r2SCAN shifted to the HSE06 gap predicts that hexagonal K₃GdSi₂O₇ in P6₃/mcm, No. 193 has an E_onset (direct absorption, α = 1/μm) of 6.10 eV, a calculated offset of the absorption onset above the band gap of 0.87 eV, an E_onset (direct absorption, α = 10/μm) of 6.72 eV, an α_direct at λ = 589 nm of 0.00 per μm and an ideal solar conversion efficiency of a 0.5 micron thick PV cell without phonon-assisted absorption of 0.0 %.
r2SCAN+rVV10 predicts that Na2LiAgI4 in Pmn21 has a formation enthalpy of -1.07 eV per atom.
r2SCAN+rVV10 shifted to the HSE06 gap gives Sr2Ca3Bi4 in P21/c a calculated offset of the absorption onset above the band gap of 0.14 eV, an E_onset (direct absorption, α = 10/μm) of 1.89 eV, an α_direct at λ = 589 nm of 19 per μm and an ideal solar conversion efficiency of a 0.5 micron thick PV cell without phonon-assisted absorption of 1.9 %.
r2SCAN+rVV10 predicts that tetragonal PuOCl₄ in I4/m, No. 87 has a minimum plutonium–oxygen bond distance d_min of 2.02 Å and a minimum plutonium–chlorine bond distance d_min of 2.46 Å.
DFT-r2SCAN predicts that cubic CeOs₄As₁₂ in Im3̄, No. 204 has an arsenic 4s band centre (filled states only, Fermi level at zero) of -11.02 eV, a number of electrons in occupied 4p states per As atom of 3.3 and an arsenic 4p band centre (filled states only, Fermi level at zero) of -3.54 eV.
DFT-r2SCAN gives rhombohedral TlAsS₂O₈ in R3̄, No. 148 a distance to the convex hull of 45 meV/atom, a cohesive energy Ec of 4.06 eV per atom, a theoretical density of 4.51 g cm⁻³ and a heat of formation with spin-orbit effects included of -1.248 eV per atom.
DFT-r2SCAN predicts that Zn3Al2 in Fddd has a spectral width of the hyperbolic regime of 0.00 eV and a mean imaginary dielectric constant ε₂ due to interband transitions at wavelengths of 800 to 2500 nm of 23.
DFT-r2SCAN gives Sc2Ir5Sb in Pbam a real dielectric function ε1(633 nm) of 18 and an imaginary permittivity ε″ at 633 nm of 32.
DFT-r2SCAN predicts that tetragonal La₂Ni₄Sn₃Ge in P4̄m2, No. 115 has a partial DOS of La 5d states at EF per eV and La atom of 0.78, a partial DOS of La 4f states at EF per eV and La atom of 0.088, a partial DOS of Ni 3d states at EF per eV and Ni atom of 0.66, a partial DOS of Sn 5s states at EF per eV and Sn atom of 0.040, a partial DOS of Sn 5p states at EF per eV and Sn atom of 0.43 and a partial DOS of Ge 4s states at EF per eV and Ge atom of 0.056.
r2SCAN shifted to the HSE06 gap gives rhombohedral HgCd₂O₃ in R3̄m, No. 166 a calculated offset of the absorption onset above the band gap of 0.21 eV, an E_onset (direct absorption, α = 10/μm) of 3.38 eV, an α_direct at λ = 589 nm of 1.5 per μm and an ideal solar conversion efficiency of a 0.5 micron thick PV cell without phonon-assisted absorption of 21.4 %.
r2SCAN+U gives CaCuGe2O6 in C2/c an on-site magnetic moment m_Cu of 0.71 μ_B.
r2SCAN+rVV10 gives triclinic C₁₆H₁₂Mn₃N₂O₁₆ in P1̄, No. 2 a bulk-to-shear modulus ratio of 2.09, a speed of longitudinal sound waves of 5.07 km/s, a shear wave velocity of 2.74 km/s, a mean sound velocity vm of 3.06 km/s, a Debye temperature θD of 428 K and a minimum lattice contribution to the thermal conductivity of 1.3 W/m·K.